r²SCAN+rVV10 predicts that the band of the C-C stretch of CH2 bonded to two C (mixed with the bend of CH bonded to two C and Ru; one mode per cell) at the reacting site after the step Ru(chd)(CO)3 → Ru(chd)(CO)2* + CO (chd = 1,3-cyclohexadiene) on hydroxylated (101) face of α-cristobalite SiO2 with 4.9 OH nm⁻² present as single silanols (cell covering 1.6 square nanometres) (remark: such values missed their lab check in r2SCAN+rVV10; the product may have lower forms) has a harmonic frequency of 851 cm-1.